Computed values

crystal & symmetry & system & theory & remark & result \\
\hline
Ni3Sn & Pmmn & with b the longer of the a and b axes & HSE06 & not checked against measurements; this method has a lower state, which isn't used & Sharvin conductance per unit area through the (001) plane 0.780 ×10¹⁵ S/m²; Sharvin conductance per unit area through the (100) plane 0.785 ×10¹⁵ S/m²; Sharvin conductance per unit area through the (010) plane 0.685 ×10¹⁵ S/m²; Sharvin conductance per unit area through the (110) plane 0.772 ×10¹⁵ S/m²; Sharvin conductance per unit area through the (101) plane 0.829 ×10¹⁵ S/m²; Sharvin conductance per unit area through the (011) plane 0.715 ×10¹⁵ S/m² \\
Nb3Si2 & P4/mbm & r2SCAN structure & r2SCAN with spin–orbit coupling & - & Sharvin conductance per unit area through the (001) plane 0.426 ×10¹⁵ S/m²; Sharvin conductance per unit area through the (100) plane 0.610 ×10¹⁵ S/m²; Sharvin conductance per unit area through the (110) plane 0.587 ×10¹⁵ S/m²; Sharvin conductance per unit area through the (101) plane 0.483 ×10¹⁵ S/m²; Sharvin conductance per unit area through the (111) plane 0.509 ×10¹⁵ S/m² \\
LiRhIn2 & Fm-3m & r2SCAN structure & HSE06 & - & Sharvin conductance per unit area through the (001) plane 0.803 ×10¹⁵ S/m²; Sharvin conductance per unit area through the (110) plane 0.773 ×10¹⁵ S/m²; Sharvin conductance per unit area through the (111) plane 0.807 ×10¹⁵ S/m² \\
YNiGe & Pnma & r2SCAN structure, axes b < a < c & PBEsol & - & Sharvin conductance per unit area through the (111) plane 0.521 ×10¹⁵ S/m² \\
Sr3Al2Si2 & Immm & r2SCAN-relaxed structure, a < b < c & LAK & - & Sharvin conductance per unit area through the (111) plane 0.219 ×10¹⁵ S/m² \\
ScGe & Cmcm & - & PBEsol & not checked against measurements & Sharvin conductance per unit area through the (111) plane 0.577 ×10¹⁵ S/m²; average Sharvin conductance per unit area over all plane orientations 0.485 ×10¹⁵ S/m² \\
beta-LiPb & Pm-3m & cell and coordinates from the r²SCAN meta-GGA & HSE06 & the lattice has imaginary phonons at 295 K in one or more functionals & Sharvin conductance per unit area through the (001) plane 0.784 ×10¹⁵ S/m²; Sharvin conductance per unit area through the (110) plane 0.902 ×10¹⁵ S/m²; Sharvin conductance per unit area through the (111) plane 0.987 ×10¹⁵ S/m² \\
hcp Mg & P6_3/mmc & - & RPBE & not checked against measurements & Sharvin conductance per unit area through the (0001) plane 0.773 ×10¹⁵ S/m²; Sharvin conductance per unit area through the (10-10) plane 0.746 ×10¹⁵ S/m²; Sharvin conductance per unit area through the (11-20) plane 0.756 ×10¹⁵ S/m²; Sharvin conductance per unit area through the (10-11) plane 0.768 ×10¹⁵ S/m²; average Sharvin conductance per unit area over all plane orientations 0.775 ×10¹⁵ S/m² \\
Lu2NiSn6 & Cmmm & r2SCAN structure, axes a < c < b & r2SCAN with spin–orbit coupling & - & Sharvin conductance per unit area through the (111) plane 0.443 ×10¹⁵ S/m² \\
ZrCo3B2 & P6/mmm & - & TASK & not checked against measurements; the lattice has imaginary phonons at 295 K in one or more functionals & Sharvin conductance per unit area through the (0001) plane 1.01 ×10¹⁵ S/m²; Sharvin conductance per unit area through the (10-10) plane 0.397 ×10¹⁵ S/m²; Sharvin conductance per unit area through the (11-20) plane 0.393 ×10¹⁵ S/m²; Sharvin conductance per unit area through the (10-11) plane 0.876 ×10¹⁵ S/m²; average Sharvin conductance per unit area over all plane orientations 0.661 ×10¹⁵ S/m² \\
ZrPtGa & P-62c & r2SCAN structure & r2SCAN with spin–orbit coupling & - & Sharvin conductance per unit area through the (0001) plane 0.223 ×10¹⁵ S/m²; Sharvin conductance per unit area through the (10-10) plane 0.0863 ×10¹⁵ S/m²; Sharvin conductance per unit area through the (11-20) plane 0.0875 ×10¹⁵ S/m²; Sharvin conductance per unit area through the (10-11) plane 0.159 ×10¹⁵ S/m² \\
Nb3Ru5B2 & P4/mbm & cell and coordinates from the r²SCAN meta-GGA & r2SCAN with spin–orbit coupling & - & Sharvin conductance per unit area through the (001) plane 0.386 ×10¹⁵ S/m²; Sharvin conductance per unit area through the (100) plane 0.102 ×10¹⁵ S/m²; Sharvin conductance per unit area through the (110) plane 0.102 ×10¹⁵ S/m²; Sharvin conductance per unit area through the (101) plane 0.373 ×10¹⁵ S/m²; Sharvin conductance per unit area through the (111) plane 0.362 ×10¹⁵ S/m² \\
NbPd2 & Immm & r2SCAN-relaxed structure, a < b < c & r2SCAN & - & Sharvin conductance per unit area through the (001) plane 0.592 ×10¹⁵ S/m²; Sharvin conductance per unit area through the (100) plane 1.06 ×10¹⁵ S/m²; Sharvin conductance per unit area through the (010) plane 0.920 ×10¹⁵ S/m²; Sharvin conductance per unit area through the (110) plane 1.03 ×10¹⁵ S/m²; Sharvin conductance per unit area through the (101) plane 1.04 ×10¹⁵ S/m²; Sharvin conductance per unit area through the (011) plane 0.871 ×10¹⁵ S/m² \\
ScPtZn & Cmcm & r2SCAN structure, axes a < c < b & LAK & - & Sharvin conductance per unit area through the (001) plane 0.556 ×10¹⁵ S/m²; Sharvin conductance per unit area through the (100) plane 0.669 ×10¹⁵ S/m²; Sharvin conductance per unit area through the (010) plane 0.444 ×10¹⁵ S/m²; Sharvin conductance per unit area through the (110) plane 0.647 ×10¹⁵ S/m²; Sharvin conductance per unit area through the (101) plane 0.619 ×10¹⁵ S/m²; Sharvin conductance per unit area through the (011) plane 0.514 ×10¹⁵ S/m² \\
TaNiP & Pnma & at the r2SCAN equilibrium geometry, lattice constants ordered b < a < c & HSE06 & - & Sharvin conductance per unit area through the (001) plane 0.164 ×10¹⁵ S/m²; Sharvin conductance per unit area through the (100) plane 0.154 ×10¹⁵ S/m²; Sharvin conductance per unit area through the (010) plane 0.160 ×10¹⁵ S/m²; Sharvin conductance per unit area through the (110) plane 0.162 ×10¹⁵ S/m²; Sharvin conductance per unit area through the (101) plane 0.164 ×10¹⁵ S/m²; Sharvin conductance per unit area through the (011) plane 0.160 ×10¹⁵ S/m² \\
RhSn4 & I4_1/acd & cell and coordinates from the r²SCAN meta-GGA & PBEsol & - & Sharvin conductance per unit area through the (001) plane 0.318 ×10¹⁵ S/m²; Sharvin conductance per unit area through the (100) plane 0.348 ×10¹⁵ S/m²; Sharvin conductance per unit area through the (110) plane 0.361 ×10¹⁵ S/m²; Sharvin conductance per unit area through the (101) plane 0.355 ×10¹⁵ S/m²; Sharvin conductance per unit area through the (111) plane 0.364 ×10¹⁵ S/m² \\
LuPdIn & P-62m & - & r2SCAN with spin–orbit coupling & not checked against measurements & Sharvin conductance per unit area through the (0001) plane 0.617 ×10¹⁵ S/m²; Sharvin conductance per unit area through the (10-10) plane 0.335 ×10¹⁵ S/m²; Sharvin conductance per unit area through the (11-20) plane 0.343 ×10¹⁵ S/m²; Sharvin conductance per unit area through the (10-11) plane 0.602 ×10¹⁵ S/m²; average Sharvin conductance per unit area over all plane orientations 0.479 ×10¹⁵ S/m² \\
B2 YRh & Pm-3m & cell and coordinates from the r²SCAN meta-GGA & r2SCAN with spin–orbit coupling & - & Sharvin conductance per unit area through the (001) plane 0.461 ×10¹⁵ S/m²; Sharvin conductance per unit area through the (110) plane 0.495 ×10¹⁵ S/m²; Sharvin conductance per unit area through the (111) plane 0.510 ×10¹⁵ S/m² \\
CrB-type ZrAl & - & r²SCAN meta-GGA geometry, axes labelled b, c, a from longest to shortest & HSE06 & - & Sharvin conductance per unit area through the (111) plane 0.694 ×10¹⁵ S/m² \\
SrPtIn2 & Cmcm & r²SCAN meta-GGA geometry, axes labelled b, c, a from longest to shortest & HSE06 & - & Sharvin conductance per unit area through the (111) plane 0.404 ×10¹⁵ S/m² \\
SrNi2Al9 & P6/mmm & r2SCAN structure & PBEsol & - & Sharvin conductance per unit area through the (0001) plane 0.448 ×10¹⁵ S/m²; Sharvin conductance per unit area through the (10-10) plane 0.376 ×10¹⁵ S/m²; Sharvin conductance per unit area through the (11-20) plane 0.376 ×10¹⁵ S/m²; Sharvin conductance per unit area through the (10-11) plane 0.441 ×10¹⁵ S/m² \\
Pd2Be & I4/mmm & - & LAK & not checked against measurements & Sharvin conductance per unit area through the (001) plane 0.755 ×10¹⁵ S/m²; Sharvin conductance per unit area through the (100) plane 0.842 ×10¹⁵ S/m²; Sharvin conductance per unit area through the (110) plane 0.832 ×10¹⁵ S/m²; Sharvin conductance per unit area through the (101) plane 0.820 ×10¹⁵ S/m²; Sharvin conductance per unit area through the (111) plane 0.835 ×10¹⁵ S/m²; average Sharvin conductance per unit area over all plane orientations 0.815 ×10¹⁵ S/m² \\
Pd2Sn & Pnma & at the r2SCAN equilibrium geometry, lattice constants ordered b < a < c & LAK & - & Sharvin conductance per unit area through the (001) plane 0.464 ×10¹⁵ S/m²; Sharvin conductance per unit area through the (100) plane 0.547 ×10¹⁵ S/m²; Sharvin conductance per unit area through the (010) plane 0.584 ×10¹⁵ S/m²; Sharvin conductance per unit area through the (110) plane 0.580 ×10¹⁵ S/m²; Sharvin conductance per unit area through the (101) plane 0.505 ×10¹⁵ S/m²; Sharvin conductance per unit area through the (011) plane 0.557 ×10¹⁵ S/m² \\
Pd5SnP & P4/mmm & cell and coordinates from the r²SCAN meta-GGA & r2SCAN & - & Sharvin conductance per unit area through the (001) plane 0.537 ×10¹⁵ S/m²; Sharvin conductance per unit area through the (100) plane 0.488 ×10¹⁵ S/m²; Sharvin conductance per unit area through the (110) plane 0.547 ×10¹⁵ S/m²; Sharvin conductance per unit area through the (101) plane 0.517 ×10¹⁵ S/m²; Sharvin conductance per unit area through the (111) plane 0.533 ×10¹⁵ S/m² \\
Pd5HgAs & P4/mmm & cell and coordinates from the r²SCAN meta-GGA & LAK & - & Sharvin conductance per unit area through the (001) plane 0.555 ×10¹⁵ S/m²; Sharvin conductance per unit area through the (100) plane 0.498 ×10¹⁵ S/m²; Sharvin conductance per unit area through the (110) plane 0.549 ×10¹⁵ S/m²; Sharvin conductance per unit area through the (101) plane 0.532 ×10¹⁵ S/m²; Sharvin conductance per unit area through the (111) plane 0.545 ×10¹⁵ S/m² \\
CaBe2Ge2 & P4/nmm & r2SCAN structure & HSE06 & - & Sharvin conductance per unit area through the (001) plane 0.107 ×10¹⁵ S/m²; Sharvin conductance per unit area through the (100) plane 0.455 ×10¹⁵ S/m²; Sharvin conductance per unit area through the (110) plane 0.406 ×10¹⁵ S/m²; Sharvin conductance per unit area through the (101) plane 0.423 ×10¹⁵ S/m²; Sharvin conductance per unit area through the (111) plane 0.392 ×10¹⁵ S/m² \\
LuZnSn2 & P4/nmm & cell and coordinates from the r²SCAN meta-GGA & HSE06 & - & Sharvin conductance per unit area through the (001) plane 0.408 ×10¹⁵ S/m²; Sharvin conductance per unit area through the (100) plane 0.591 ×10¹⁵ S/m²; Sharvin conductance per unit area through the (110) plane 0.546 ×10¹⁵ S/m²; Sharvin conductance per unit area through the (101) plane 0.568 ×10¹⁵ S/m²; Sharvin conductance per unit area through the (111) plane 0.537 ×10¹⁵ S/m² \\
beta-MgPd3 & Pm-3m & - & PBEsol & not checked against measurements & Sharvin conductance per unit area through the (001) plane 0.961 ×10¹⁵ S/m²; Sharvin conductance per unit area through the (110) plane 1.00 ×10¹⁵ S/m²; Sharvin conductance per unit area through the (111) plane 1.01 ×10¹⁵ S/m²; average Sharvin conductance per unit area over all plane orientations 0.992 ×10¹⁵ S/m² \\
φ-AgIn2 & - & - & r2SCAN & not checked against measurements & Sharvin conductance per unit area through the (001) plane 0.807 ×10¹⁵ S/m²; Sharvin conductance per unit area through the (100) plane 0.799 ×10¹⁵ S/m²; Sharvin conductance per unit area through the (110) plane 0.737 ×10¹⁵ S/m²; Sharvin conductance per unit area through the (101) plane 0.771 ×10¹⁵ S/m²; Sharvin conductance per unit area through the (111) plane 0.788 ×10¹⁵ S/m²; average Sharvin conductance per unit area over all plane orientations 0.782 ×10¹⁵ S/m² \\
PtBi2 & Pbca & r2SCAN-relaxed structure, a < b < c & r2SCAN & without dispersion, so weakly bound layers or chains may lie too far apart & Sharvin conductance per unit area through the (111) plane 0.180 ×10¹⁵ S/m² \\
V3Ga2N & P4_132 & cell and coordinates from the r²SCAN meta-GGA & r2SCAN & a lower, magnetic state may exist & Sharvin conductance per unit area through the (001) plane 0.171 ×10¹⁵ S/m²; Sharvin conductance per unit area through the (110) plane 0.175 ×10¹⁵ S/m²; Sharvin conductance per unit area through the (111) plane 0.176 ×10¹⁵ S/m² \\
Ca2Ag7 & Cmcm & at the r2SCAN equilibrium geometry, lattice constants ordered b < a < c & HSE06 & - & Sharvin conductance per unit area through the (111) plane 0.450 ×10¹⁵ S/m² \\